Calculations on an O atom (neighbours Ga at 1.81 Å (which has 4 O), In at 2.08 Å (5 O), In at 2.20 Å (6 O); 2.58 Å from the defect) at interstitial H (charge -1; as H on metal; nearest metals In at 1.8 Å, Ga at 2.7 Å, In at 2.8 Å, Ga at 2.9 Å and Ga at 3.1 Å) in amorphous In-Ga oxide (In:Ga = 1:1) with HSE06 ΔSCF on r2SCAN geometries (remark: not checked against measurements; a learned potential made the glass; usually not the lowest form at this charge; without the cell's charged background, about 0.2 eV higher per unit of positive charge) yield an O 1s core-level shift (CLS) from the mean O binding energy in the pristine film of -0.47 eV. Calculations on gaseous GaMe(NMe3)⁺ (doublet, cation of: methyl(trimethylamine)gallium) with ωB97X-D3(BJ) yield a centre-to-ligand Ga–C distance of 1.980 Å, a Ga–N distance of 2.090 Å and a carbon–gallium–nitrogen angle of 111 deg. With HSE06+D3(BJ), we obtain for near-interface V_S, amorphous HfO2 on 1L WS2 (1.5 Å into the monolayer WS2 from interface 1, total charge 0, reaction: the S vacancy + H2 → 2 H on its cations) (remark: one path at one site in one model; not checked against measurements) an energy of the initial state with respect to the neutral site plus free H2 of 0.08 eV, a transition-state energy, ETS, with the bare neutral site and H2 in the gas phase as the energy zero of 0.65 eV and a final-state energy relative to the isolated neutral site and gas-phase H2 of -0.61 eV. Calculations on the reaction C4H12NSi* + H2O → C4H13NSi + OH* at a full inhibitor layer of bis(dimethylamino)dimethylsilane (bound by SiMe2(NMe2)2 → SiC4H12N* + C2H6N*; 1.3 per nm²) on clean W(110) (at a gas pressure of 10 Pa, in a 1.48 nm² simulation cell) with transition-state theory on r2SCAN+rVV10 (remark: this method missed its lab check on layers' densities and losses; the adsorbed product is no minimum; the loss may only thin the layer; the products lie above the transition state; with estimated vibrations) yield a log10 of the site-normalised net rate (s⁻¹) at 150 °C, parallel reactions not considered of -16.3, a log10 of the site-normalised net rate (s⁻¹) at 250 °C, parallel reactions not considered of -9.3, a log10 of the site-normalised net rate (s⁻¹) at 350 °C, parallel reactions not considered of -4.7 and a log10 of the site-normalised net rate (s⁻¹) at 450 °C, parallel reactions not considered of -1.4. Calculations on gaseous HfCp2Br2⁻ (doublet, anion of: dibromobis(cyclopentadienyl)hafnium) with ωB97X-D3(BJ) yield a θ(Cp-Hf-Cp) of 134 deg. Calculations on an O atom (bonded to 2 Si at 1.61 to 1.62 Å with an angle of 141°; 1.7 Å into the amorphous SiO2 from the Si/SiO2 interface at the channel's lower face) in a stack of HfO2/SiO2/Si(001) structure with nitridation of the SiO2 layer with r2SCAN ΔSCF on HSE06 geometries (remark: atoms' shifts narrowly missed their lab check; one small model of the interface) yield a ΔEB(O 1s) relative to the average inside the amorphous SiO2 on the upper channel face of 0.22 eV. Calculations on HF2⁻-induced splitting of Ge(SiH3)(OH)2-SiH3 (SiGe model cluster) at its Ge–Si bond under aqueous conditions (plus 3 explicit H2O, etchant conc. 1 M, proceeding associatively) with ωB97M-V/C-PCM//B3LYP-D4 (remark: this method missed its lab check) yield a relative free energy of the product complex (PC) at 25 °C, with the sum of the isolated reactants set to zero of -34.5 kJ/mol. Calculations on a Si atom (in C2H7OSi; bonded to O and 2 C, and to O of the surface) of the adsorbed product of the step O-SiMe2(NMe2)* + H2O → O-SiMe2(OH)* + HNMe2 (earlier: SiMe2(NMe2)2 binds at O-H and loses NMe2 as HNMe2) on amorphous SiO2 with a surface OH density of 4.1 nm⁻² (θ = 0.69 nm⁻²) with HSE06 ΔSCF on r2SCAN+rVV10 geometries (remark: its lab check passed, but had no case like this; one small patch, and a learned potential made the glass; the surface is metastable, as it has a lower form; the product may have lower forms) yield a Si 2p3/2 core ionization energy (relative to the vacuum level of the surface with no adsorbate, calibrated using one experimental peak) of 107.45 eV and a binding energy offset of the silicon 2p3/2 photoemission peak from the substrate's own peak of -1.46 eV. Calculations on the gas-phase abstraction Ir(MeCp)(chd) + OH → Ir(cyclo[C(CH2)CHCHCHCH])(chd) + H2O (chd: 1,3-cyclohexadiene) with transition-state theory with Eckart tunneling on ωB97M-V//ωB97X-D3(BJ) (remark: not checked against measurements) yield a common logarithm of the high-pressure limiting rate coefficient in cm³ molecule⁻¹ s⁻¹ at 100 °C of -13.4, a common logarithm of the high-pressure limiting rate coefficient in cm³ molecule⁻¹ s⁻¹ at 200 °C of -13.3, a common logarithm of the high-pressure limiting rate coefficient in cm³ molecule⁻¹ s⁻¹ at 300 °C of -13.2 and a common logarithm of the high-pressure limiting rate coefficient in cm³ molecule⁻¹ s⁻¹ at 400 °C of -13.1. Calculations on the fragmentation of adsorbed Al(CH3)2F into Al(CH3)F and CH3 adspecies on Al-terminated RuAl(100) with RPBE//rev-vdW-DF2 (remark: the saddle has no imaginary mode on a rigid slab) yield an activation energy from the adsorbed reactant of 0.68 eV and an Ea,app (from the gas-phase reactant) of -0.42 eV. Calculations on the reaction B-N + H2 → B-H + H-N of one molecule with one B-N bond in sp²-bonded amorphous phase of BN (a single typical 1.45 Å bond between the attacked B (bound to 3 N) and the leaving N (bound to 3 B, angles to the bond 116° and 130°)) with PBE0-D3(BJ) on r2SCAN+rVV10 geometries (remark: the same calculation in r2SCAN+rVV10 missed its lab check on reaction energies; the glass is a bond-switching model; the attacked bond doesn't fully break) yield a reaction energy relative to the gas-phase molecule and the pristine glass (negative = exothermic) of 0.00 eV. Calculations on the recoil ejection of H from the surface of p(2×2)-reconstructed Si(100) slab (initially adsorbate-free, tilted dimers) with HF added at an areal density of 0.8 nm⁻² (H bonded to 1 surface Si atom and 0.07 Å lower than the highest atom, initial velocity along the outward normal, 1.18 nm² supercell, T = 0 K) with r2SCAN molecular dynamics (remark: this method missed its lab check on differences between elements' cohesive energies; from the kinematics of one elastic head-on hit from behind, so not a sputtering threshold) yield a min. He ion impact energy for threshold recoil of 5.55 eV, a min. Ne ion impact energy for threshold recoil of 19.7 eV, a min. Ar ion impact energy for threshold recoil of 37.2 eV, a min. Kr ion impact energy for threshold recoil of 76.0 eV, a min. Xe ion impact energy for threshold recoil of 118 eV and an electron beam energy at the knock-on threshold of 1.64 keV.